DFT results

## CuPt-ordered In2PAs (space group R3m), (11-20) surface, 8.5 Å film
LDA results
conduction band minimum below the vacuum level: 4.29 eV

## rhombohedral Pb<sub>4</sub>S<sub>3</sub>Se (space group No. 166), (11-20) surface plane, d<sub>slab</sub> = 10.5 Å
HSE03 results
conduction band minimum below the vacuum level: 4.21 eV

## Hg2P3Cl (space group C2/c), (001) surface, 11.2 Å film
PBEsol results
conduction band minimum below the vacuum level: 4.81 eV

## rhombohedral sodium bismuth sulfide (space group No. 166), (11-20) surface plane, d<sub>slab</sub> = 8.0 Å
r2SCAN+D3(BJ) results
conduction band minimum below the vacuum level: 2.80 eV

## GaTaO4 (space group I41/amd), (110) surface, 9.1 Å film
optB88-vdW results
conduction band minimum below the vacuum level: 4.39 eV

## tetragonal Mg<sub>3</sub>ZnO<sub>4</sub> (space group No. 123), (110) surface plane, d<sub>slab</sub> = 4.2 Å
PBEsol results
conduction band minimum below the vacuum level: 2.56 eV

## B2 potassium chloride (space group No. 221), (110) surface plane, d<sub>slab</sub> = 10.6 Å
PBEsol results
conduction band minimum below the vacuum level: 1.21 eV
experimental value: KCl (Fm-3m): electron affinity 0.413 eV

## tetragonal silver indium selenide, (110) surface plane, d<sub>slab</sub> = 8.6 Å
PBEsol+D3(BJ)-ATM results
conduction band minimum below the vacuum level: 4.51 eV

## monoclinic Cd<sub>2</sub>ZnS<sub>3</sub> (space group No. 5), (100) surface plane, d<sub>slab</sub> = 18.0 Å
PBEsol results
conduction band minimum below the vacuum level: 4.46 eV

## CdCl2 (space group R-3m), sheet, 2 layers
HSE06 results
conduction band minimum below the vacuum level: 3.69 eV

## SrZn2Sb2 (space group P-3m1), (11-20) surface, 9.0 Å film
AM05 results
conduction band minimum below the vacuum level: 2.63 eV

## monoclinic gallium(III) telluride (space group No. 9), (010) surface plane, d<sub>slab</sub> = 12.9 Å
HSE06@PBE results
conduction band minimum below the vacuum level: 4.12 eV

## orthorhombic LiBC<sub>5</sub> (space group No. 38), (010) surface plane, d<sub>slab</sub> = 7.6 Å
PBE results
conduction band minimum below the vacuum level: 4.65 eV

## trigonal In<sub>2</sub>SeS (space group No. 156), two-dimensional (2D) nanosheet, 2-layer stack
LDA results
remark: doubtful
conduction band minimum below the vacuum level: 4.93 eV

## monoclinic Ta<sub>2</sub>Nb<sub>3</sub>N<sub>5</sub> (space group No. 5), (100) surface plane, d<sub>slab</sub> = 5.2 Å
TPSS results
conduction band minimum below the vacuum level: 3.09 eV

## rock-salt ZnO (space group Fm-3m), (110) surface, 15.1 Å film
HSE06 results
conduction band minimum below the vacuum level: 4.50 eV
experimental value: ZnO (wurtzite, P63mc): electron affinity 4.35 eV

## YScInN3 (space group I4mm), (110) surface, 7.0 Å film
r2SCAN+rVV10 results
conduction band minimum below the vacuum level: 2.62 eV

## wurtzite boron phosphide (space group No. 186), (11-20) surface plane, d<sub>slab</sub> = 4.7 Å
PBE+D3(BJ) results
conduction band minimum below the vacuum level: 5.56 eV

## Al<sub>5</sub>GaSe<sub>3</sub>S<sub>3</sub>, two-dimensional (2D) nanosheet
r2SCAN results
remark: doubtful
conduction band minimum below the vacuum level: 3.72 eV

## 4H-SnS2 (space group P63mc), sheet, 3 layers
HSEsol results
conduction band minimum below the vacuum level: 5.20 eV
experimental value: SnS2 (P-3m1): electron affinity 4.16 eV (single crystal, 300 K, slight surface contamination, possible band bending, XPS and IPES)

## rhombohedral chromium silicon telluride (space group No. 148), two-dimensional (2D) nanosheet, layer number N = 1
r2SCAN+rVV10 results
remark: doubtful: the k-points may have missed a band edge, or a crossing of bands
conduction band minimum below the vacuum level: 4.32 eV

## Hf2TiS6 (space group C2/m), sheet, 1 layer
HSE06 results
conduction band minimum below the vacuum level: 5.27 eV

## molybdenum trioxide-II, two-dimensional (2D) nanosheet, 2-layer stack
PBEsol results
conduction band minimum below the vacuum level: 6.83 eV
experimental value: MoO3 (Pnma): electron affinity 6.4 eV

## Hg2Zn3S4Se (space group Imm2), (010) surface, 7.9 Å film
LDA results
conduction band minimum below the vacuum level: 4.38 eV